Calculated properties

compound, symmetry, case, theory, remark, result
α-quartz SiO2, "P3221, no. 154", "interstitial lithium complexed with an aluminum-on-silicon substitution (Li(i)–Al(Si)), charge -1, spin 1/2, about C1 symmetry", r2SCAN on HSE06 geometries, this charge is never the stable one, total aluminum spin population 0.00 electrons; total lithium spin population 0.01 electrons; total oxygen spin population 0.47 electrons; total silicon spin population 0.52 electrons
AlN, -, "lithium-on-aluminum substitution (LiAl), charge -1, spin 1/2, about C3v symmetry", r2SCAN on HSE06 geometries, -, total aluminum spin population 0.00 electrons; total lithium spin population 0.02 electrons; total nitrogen spin population 0.99 electrons
HfSiO4, I41/amd, "Al on Si's site next to Ti on Hf's site, charge +2, spin 3/2, about C1 symmetry", DD-PBE0 on HSE06 geometries, -, total aluminum spin population -0.01 electrons; total hafnium spin population -0.04 electrons; total oxygen spin population 3.09 electrons; total silicon spin population -0.01 electrons; total titanium spin population -0.04 electrons
α-Al2O3, R-3c, "Cd on Al's site, charge 0, spin 1/2, about C1 symmetry", HSE06, -, total aluminum spin population -0.02 electrons; total cadmium spin population 0.14 electrons; total oxygen spin population 0.88 electrons
monoclinic HfO2, P21/c, "Al on Hf's site next to Ta on Hf's site, charge -1, spin 1/2, about C1 symmetry", HSE06, -, total aluminum spin population 0.00 electrons; total hafnium spin population 0.09 electrons; total oxygen spin population 0.25 electrons; total tantalum spin population 0.66 electrons
monoclinic ZrO2, "P21/c, no. 14", "chlorine-on-oxygen substitution complexed with an aluminum-on-zirconium substitution (ClO–AlZr), charge -1, spin 1/2, on the O site with 3 Zr at a mean 2.09 Å, about C1 symmetry", DD-PBE0 on HSE06 geometries, -, total aluminum spin population 0.00 electrons; total chlorine spin population 0.01 electrons; total oxygen spin population 0.29 electrons; total zirconium spin population 0.70 electrons
ZnO, -, "copper-on-zinc substitution complexed with an aluminum-on-zinc substitution (CuZn–AlZn), charge +1, spin 1/2, about Cs symmetry", HSE06, -, total aluminum spin population 0.00 electrons; total copper spin population 0.79 electrons; total oxygen spin population 0.20 electrons; total zinc spin population 0.01 electrons
4H-SiC, P63mc, "Al on Si's site next to Ge on Si's site, 4H polytype, charge 0, spin 1/2, on the hexagonal site of Si and the hexagonal site of Si, about C1 symmetry", HSE06, probably depends on the cell's size, total aluminum spin population 0.02 electrons; total carbon spin population 0.95 electrons; total germanium spin population 0.01 electrons; total silicon spin population 0.02 electrons
ordered Hf0.5Zr0.5O2, "Pc, no. 7", "scandium-on-hafnium substitution complexed with an aluminum-on-hafnium substitution (ScHf–AlHf), polar orthorhombic phase, Hf and Zr in alternate (001) planes, charge -1, spin 1/2, about C1 symmetry", DD-PBE0 on HSE06 geometries, this charge is never the stable one, total aluminum spin population -0.01 electrons; total hafnium spin population 0.00 electrons; total oxygen spin population 1.02 electrons; total scandium spin population 0.00 electrons; total zirconium spin population -0.01 electrons
GaN, -, "iron-on-gallium substitution complexed with an aluminum-on-gallium substitution (FeGa–AlGa), charge 0, spin 5/2, about C1 symmetry", r2SCAN on HSE06 geometries, -, total aluminum spin population 0.01 electrons; total iron spin population 4.00 electrons; total gallium spin population 0.12 electrons; total nitrogen spin population 0.87 electrons
alpha-quartz GeO2, -, "phosphorus-on-germanium substitution complexed with an aluminum-on-germanium substitution (PGe–AlGe), charge +1, spin 1/2, about C1 symmetry", PBEsol on HSE06 geometries, "HSE06, which gave the structure, may spread the hole too far", total aluminum spin population -0.01 electrons; total germanium spin population -0.01 electrons; total oxygen spin population 1.02 electrons; total phosphorus spin population 0.00 electrons
Ge, -, "nitrogen substitutional complexed with an aluminum substitutional (NGe–AlGe), at the measured lattice, charge -1, spin 1/2, about Cs symmetry", r2SCAN on HSE06 geometries, this charge is never the stable one, total aluminum spin population 0.01 electrons; total germanium spin population 0.85 electrons; total nitrogen spin population 0.14 electrons
orthorhombic Si2N2O, "Cmc21, no. 36", "boron-on-silicon substitution complexed with an aluminum-on-silicon substitution (BSi–AlSi), charge -1, spin 1/2, about C1 symmetry", DD-PBE0 on HSE06 geometries, -, total aluminum spin population 0.00 electrons; total boron spin population -0.01 electrons; total nitrogen spin population 0.94 electrons; total oxygen spin population 0.06 electrons; total silicon spin population 0.01 electrons